1. LiNbO3-type magnesium titanate, ε_[1-100] = +0.75%, uniaxial: MGGAC hole eff. mass (directional harmonic avg.) 2.022 m0
2. rhombohedral In2Al5As4P3 [R3m]: r2SCAN hole eff. mass (directional harmonic avg.) 0.309 m0